{"compound": "monoclinic Na2AgAuF4", "space_group": "Pm", "method": "optB86b-vdW", "remark": "doubtful: it includes the strain energy of another functional's geometry", "ΔE_mix vs. P21/m NaAgF2 and P21/m NaAuF2 [meV per atom]": 19.88}